Computed values

According to r2SCAN+rVV10, the reaction Hf(MeCp)2Me(OMe) → Hf(MeCp)2(OMe)* + Me* (Hf(MeCp)2Me(OMe) = methoxo(methyl)bis(methylcyclopentadienyl)hafnium) on amorphous TiO2 with 4.1×10¹⁴ OH/cm² (slab cell with a surface area of 1.46 nm²) (remark: one patch of a glass that a learned potential made; the saddle covers only part of the step) has a Hf–O separation at the saddle point for the bond that forms of 2.61 angstrom, a C–Ti separation at the saddle point for the bond that forms of 2.73 angstrom, a Hf–C separation at the saddle point for the bond that breaks of 2.33 angstrom and a lower bound on ν_imag of the transition state of 50 cm^-1. According to DFT-r2SCAN, oxygen interstitial in melt-quenched amorphous InGaZnO4 (270 K/ps) (site with a peroxo group for q = 0, binding Ga (1.95 Å) and Zn (2.02 Å) through one O, Zn (1.95 Å) and In (2.15 Å) through the other) (remark: a learned potential made the glass; not checked against measurements, and a related check on crystals missed; the RPA puts such levels lower in energy; one site in one model) has a charge-state transition level (0/2−) under the CBM of 0.87 eV. According to DFT-r2SCAN, the W_Cu-O_i pair in Cu (Fm-3m, cubic) (supercell of 108 sites, pair distance 4.11 Å, 1 shared host neighbour, O with 6 neighbouring Cu) has a relaxation volume change ΔV_rel on pairing of 0.1 Å3, a max. displacement of a matrix atom of 0.22 angstrom, a W Bader charge of 0.57 e, a minimum W-Cu distance of 2.51 angstrom, an off-centre shift of tungsten relative to its lattice site of 0.05 angstrom and an O Bader charge of -1.15 e. According to CCSD(T)//ωB97X-D3(BJ), the gas-phase dissociation InH(NMe3) → InH + NMe3 (remark: not checked against measurements) has a bond dissociation energy at 0 K of 0.56 eV. According to r2SCAN+rVV10, (dimethylamino)silane on clean Ir(111) (coverage 0.98 per nm², reacted: split into SiC2H6N (on Ir) and 3 × H (on Ir), 3 Si-H bonds opened) has a shortest interfacial Si-Ir bond, adsorbate Si to substrate Ir of 2.29 angstrom and a shortest interfacial H-Ir bond, adsorbate H to substrate Ir of 1.59 angstrom. According to DFT-r2SCAN, cadmium on the silicon site in zinc-blende Si0.5Ge0.5 (atomically ordered alloy, global-minimum geometry for each charge state q) (remark: the spin is unsure; not checked against measurements) has a relaxation volume in charge state 0 of 11.4 Å3, a slope of the defect formation energy versus biaxial strain in the (001) plane (tensile positive) for charge state 0 of -78 meV/%, a minimum ∂E_form/∂ε over orientations, uniaxial tension along [110] with lateral relaxation, charge state 0 of -64 meV/% and a strain derivative of the defect formation energy for uniaxial stress along [110] (tensile strain positive), charge state 0, maximum over defect orientations of -11 meV/%. According to r2SCAN + T-matrix and Boltzmann transport, a boron interstitial defect in Si (net charge +1 per defect, number density 1 x 10^20/cm^3, scattering by free charge carriers excluded) (remark: this method missed its lab check on dopants that give free carriers) has a reduction in lattice thermal conductivity at 300 K of 31 % and an additional thermal resistivity at 300 K of 2.7 m K/kW. According to r2SCAN on HSE06 geometries, a vacancy of O in Si2N2O (Cmc21) (charge +1, spin 1/2, about Cs symmetry, nucleus: N with 3 Si at 1.70 to 1.75 Å, 1.7 Å from the atom with the most spin, mean of 2 alike) (remark: this charge is never the stable one) has a ¹⁴N NQCC of -2.17 MHz and a Voronoi spin population of the atom of 0.052 electrons. At the ωB97X-D3(BJ) level, gaseous Ta(SiMe3)F4⁻ (doublet, anion of: tetrafluoro(trimethylsilyl)tantalum) shows a Hirshfeld partial charge on tantalum of 0.50 e, a Hirshfeld charge on the trimethylsilyl ligand of -0.26 e, a minimum Hirshfeld atomic charge q(F) of -0.32 e, a maximum Hirshfeld partial charge among the F atoms of -0.31 e, a Hirshfeld spin population ρ_spin(Ta) of 0.76 and a Hirshfeld spin population on the trimethylsilyl ligand of 0.10. According to DFT-r2SCAN, CaNiIn2 (Cmcm, orthorhombic) (b > c > a) has an a-axis lattice constant of 4.316 angstrom, a cell parameter along the b axis of 10.471 angstrom and a unit-cell edge length c of 7.547 angstrom. According to r2SCAN molecular dynamics, one impact of a neutral 25 eV He atom on clean (100)-oriented tungsten surface (incident along the normal, on a line that passes 1.08 Å from W at the top and 1.44 Å from W 1.5 Å below the top, slab at 0 K, at the moment of the greatest force on the projectile) (remark: one trajectory, not a mean) has a force acting on the projectile of 66.1 eV/Å, a distance from the impinging particle to its closest tungsten neighbor of 1.08 angstrom, a projectile depth d below the host's uppermost atom (d < 0 above it) of 0.47 angstrom and an E_kin,proj of 5.88 eV. According to DFT-PBEsol, wurtzite AlN doped with 12.5% Sc on the cation sites (single-domain, fully relaxed Al42Sc6N48 supercell, one special quasi-random structure) has an e33 of 1.92 C/m², an e31 of -0.69 C/m², an e15 of -0.32 C/m² and an e31,f of -1.51 C/m². According to transition-state theory on rev-vdW-DF2//r2SCAN+rVV10 (no better than guessing on published processes), the initial uptake of tricarbonyl(trimethylenemethane)ruthenium after the inhibitor butylphosphonic acid (100 Pa; a layer with a one-molecule gap in each cell wherever it stays, which leaves SiOCH with none) on bare Ru(0001) vs. methylated a-SiO2 as a SiOCH model (2.8 nm⁻² Si-CH3, 1.4 nm⁻² OH) (gas-phase precursor at a pressure of 10 Pa) (remark: this method missed its lab check on sticking probabilities; first steps on ideal surfaces, not a film's selectivity; one patch of a glass that a learned potential made; the limits are for a further step that takes 1 s or no time; the slab may have a lower form; this approach missed its lab check on selectivity; uptake on Ru(0001) is rough; uptake on SiOCH may be too low) has a lower bound on the uptake rate on Ru(0001) relative to that on SiOCH at 250 °C, as log10 of -14.4 and a maximum log10 ratio of uptake rates, Ru(0001) over SiOCH, at 250 °C (upper bound) of -12.0. According to DFT-r2SCAN, a Zn atom (bonded to 5 O at 2.05 to 2.10 Å) in a-InGaZnO (In:Ga:Zn = 1:1:2) (defect-free, melt-quenched sample 6) (remark: such values missed their lab check; a learned potential made the glass) has a C_Q(⁶⁷Zn) of 18.9 MHz and a quadrupolar asymmetry parameter ηQ of 0.09. According to transition-state theory on HSE06-D3(BJ)//r2SCAN+rVV10, tetrakis(dimethylamido)molybdenum adsorbed on a full inhibitor layer of (dimethylamino)trimethylsilane (bound by SiMe3(NMe2) + H* → SiC3H9* + C2H7N; 2.8 per nm²), less one molecule per cell, on amorphous SiO2 with 4.1×10¹⁴ OH/cm² (surface cell area 1.45 nm², p = 10 Pa) (remark: not checked against measurements; one patch of a glass that a learned potential made; the slab has a lower form; with estimated vibrations) has a base-10 logarithm of the equilibrium fractional coverage of the intact adsorbate at 250 °C, without reactions of -8.2. According to DFT-r2SCAN, copper on the tungsten site in WC (P-6m2, hexagonal) has a Cu Bader charge of 0.49 e, a magnetic moment on the Cu atom of 0.0 Bohr magnetons, a relaxation volume of -0.8 Å3, a minimum Cu-C distance of 2.28 angstrom and a minimum Cu-W distance of 2.79 angstrom. According to r2SCAN+rVV10, a full inhibitor layer of 3-hexyne (bound by hexyne + H* → C6H11*) on amorphous HfO2 with 6.7×10¹⁴ OH/cm² (A = 1.19 nm², θ = 2.5 molecules nm⁻²) (remark: one patch of a glass that a learned potential made; this layer may not form) has a maximum pinhole diameter after loss of the most weakly bound molecule of 4.6 angstrom, a fractional coverage based on van der Waals radii of 0.83, a maximum opening diameter of 2.2 angstrom and a ⟨z_top⟩ of the adsorbed molecules relative to the surface of 3.7 angstrom. At the PBE0-D3(BJ) level, the gas-phase reaction Ni(EtCp)2 → Ni(EtCp) + EtCp (remark: not checked against measurements) shows a BDE_298 of 342.6 kJ/mol and a reaction entropy at 298 K and 1 bar of 205 J/(mol K). At the PBE0-D3(BJ)//ωB97X-D3(BJ) level, the gas-phase ion-pair formation e⁻ + RhCp(C2H4)(CO) → Rh(C2H4)(CO)⁺ + Cp⁻ + e⁻ (remark: not checked against measurements; a ground state's spin is unsure) shows a thermodynamic threshold energy at 0 K of 9.07 eV. According to DFT-PBEsol, TiO2:In (rutile, 2 In_Ti + 1 V_O in 12 f.u.) (zero-stress geometry in Pm, lowest-energy atomic arrangement found, directions of the perfect rutile cell, taking a ≤ b) (remark: not checked against measurements; the rutile cell can't hold a distortion that may lower it; undoped rutile TiO2 comes out much too soft; includes local shifts around the defects) has an average a-axis polar displacement of titanium atoms of 0.043 angstrom, a b component of the average Ti polar displacement of 0.043 angstrom and an average c-axis polar displacement of titanium atoms of 0.008 angstrom. According to r2SCAN+rVV10, wurtzite AlN with Sc on 25% of the cation sites ((0001) film at 0% biaxial strain, one quasi-random Al36Sc12N48 cell) has an average Bader charge of Al of 2.50 e, an average Bader charge of Sc of 1.89 e and an average Bader charge of N of -2.34 e. According to binary-encounter-Bethe (BEB) theory on Hartree-Fock orbitals with an ωB97M-V threshold, gaseous Si(OMe)2(OiPr) (name: isopropoxodimethoxosilicon) (remark: not checked against measurements) has a total ionization cross section at an incident electron energy of 50 eV of 18.3 Å², a total ionization cross section at an incident electron energy of 70 eV of 20.0 Å², a total ionization cross section at an incident electron energy of 100 eV of 19.9 Å², a total ionization cross section at an incident electron energy of 200 eV of 16.3 Å², a total ionization cross section at an incident electron energy of 500 eV of 9.78 Å² and a total ionization cross section at an incident electron energy of 1000 eV of 5.98 Å². According to DFT-r2SCAN, a Zn atom (neighbours O at 1.92, 1.94 and 2.09 Å; H at 1.66 Å; nearest metal Ga at 2.80 Å; 1.66 Å from the defect) at an O vacancy holding one H (charge 0; as H on metal; the missing O was bonded to 2 Ga and 1 Zn; nearest metals Ga at 1.7 Å, Ga at 1.8 Å, Zn at 2.0 Å, Ga at 3.5 Å and Zn at 3.6 Å) in a-InGaZnO (In:Ga:Zn = 1:3:2) (remark: not checked against measurements; a learned potential made the glass; the isotropic part lacks core polarization; this form is never the stable one in HSE06) has an A_iso(⁶⁷Zn) of 13.5 MHz, a ⁶⁷Zn hyperfine principal value (smallest in magnitude) of 8.5 MHz, a ⁶⁷Zn HFC tensor principal value of intermediate magnitude of 13.3 MHz and a principal ⁶⁷Zn HFCC (largest in magnitude) of 18.8 MHz. According to HSE06 ΔSCF on r2SCAN+rVV10 geometries, a C atom (in C12H33HfN4; bonded to 3 H and C; 3.8 Å above the adsorbate-free surface's top heavy atom; one of 3 alike) of reacted Hf(NEtMe)4 (turned into C12H33HfN4 (with H from the slab, on O)) on a-Al2O3 with OH coverage of 7.2 nm⁻² (areal coverage of 0.45 per square nanometer) (remark: not checked against measurements; one small patch, and a learned potential made the glass; the surface is metastable, as it has a lower form; other products may be lower) has a C 1s XPS chemical shift with respect to C bonded to 3 H and one C in gaseous tetrakis(ethylmethylamido)hafnium of 0.00 eV.